monoclinic FeIr2Ga4 intermetallic (C2/m); HSE; net magnetic moment μ 0.38 μ_B/atom
cubic strontium calcium oxide (Sr3CaO4) (Pm-3m); HSE; calculated band gap 4.84 eV